Simulation summary

We ran r²SCAN+rVV10 on rescaled rev-vdW-DF2 geometries on subsurface fluorine occupying an interstitial position in Mo(111) (F areal density 1.9 nm⁻², energetically preferred site in the top 2.15 Å of the solid) (remark: the same calculation in rev-vdW-DF2 missed its lab check on pure metals) and found that its formation energy of absorbed fluorine from HF(g) with ½ H2(g) as byproduct (negative means exothermic) is 3.35 eV and its energy with respect to surface-adsorbed F is 5.08 eV.
When interstitial P in the subsurface region of the N-terminated ε-TaN (10-11) surface (1.2 P nm⁻², minimum-energy site for 2.15 Å ≤ depth ≤ 4.3 Å) is calculated with rev-vdW-DF2 (remark: this method missed its lab check on pure metals; a host atom moved far off its site), the phosphorus absorption energy (gas reference: PH3 minus 3/2 H2, negative for exothermic uptake) is 6.14 eV and the energy with respect to surface-adsorbed P is 8.24 eV.
When subsurface interstitial H under the TiN(100) surface (1.4 H atoms/nm², most stable site up to 2.15 Å deep) is calculated with BEEF-vdW on rescaled rev-vdW-DF2 geometries (remark: the same calculation in rev-vdW-DF2 missed its lab check on pure metals), the dissociative absorption energy of gaseous H2 per H atom (negative for exothermic uptake) is 2.08 eV.
We ran BEEF-vdW on rescaled rev-vdW-DF2 geometries on subsurface interstitial P under the Si-terminated tetragonal WSi2(112) surface (1.2 P atoms/nm², most stable site 2.15 to 4.3 Å deep) (remark: the same calculation in rev-vdW-DF2 missed its lab check on pure metals; metastable, as a structure with a displaced host atom lies over 1 eV lower) and found that its phosphorus absorption energy (gas reference: PH3 minus 3/2 H2, negative for exothermic uptake) is 5.60 eV and its energy with respect to surface-adsorbed P is 6.64 eV.
We ran RPBE on rescaled rev-vdW-DF2 geometries on P absorbed interstitially just under the Si-terminated NbSi2(10-12) surface (1.0 P nm⁻², minimum-energy site for 2.15 Å ≤ depth ≤ 4.3 Å) (remark: the same calculation in rev-vdW-DF2 missed its lab check on pure metals; metastable, as a structure with a displaced host atom lies over 1 eV lower) and found that its phosphorus absorption energy (gas reference: PH3 minus 3/2 H2, negative for exothermic uptake) is 2.74 eV and its energy with respect to surface-adsorbed P is 3.84 eV.
We ran RPBE on rescaled rev-vdW-DF2 geometries on subsurface chlorine occupying an interstitial position in Ti(0001) (1.9 Cl nm⁻², minimum-energy site for 2.15 Å ≤ depth ≤ 4.3 Å) (remark: the same calculation in rev-vdW-DF2 missed its lab check on pure metals; magnetic, but relaxed without spin) and found that its formation energy of absorbed chlorine from HCl(g) with ½ H2(g) as byproduct (negative means exothermic) is 0.57 eV and its energy with respect to surface-adsorbed Cl is 2.99 eV.
We ran r²SCAN+rVV10 on rescaled rev-vdW-DF2 geometries on subsurface sulfur occupying an interstitial position in Pt(111) (2.1 S nm⁻², minimum-energy site for 2.15 Å ≤ depth ≤ 4.3 Å) (remark: the same calculation in rev-vdW-DF2 missed its lab check on pure metals; in this small cell a structure with slid planes lies lower) and found that its reaction energy for H2S(g) → S(absorbed) + H2(g) (negative if exothermic) is 2.33 eV and its energy with respect to surface-adsorbed S is 4.49 eV.
When subsurface sulfur occupying an interstitial position in Pd(100) (S areal density 1.6 nm⁻², energetically preferred site in the top 2.15 Å of the solid) is calculated with RPBE on rescaled rev-vdW-DF2 geometries (remark: the same calculation in rev-vdW-DF2 missed its lab check on pure metals; a host atom moved far off its site), the reaction energy for H2S(g) → S(absorbed) + H2(g) (negative if exothermic) is 0.11 eV and the energy with respect to surface-adsorbed S is 2.02 eV.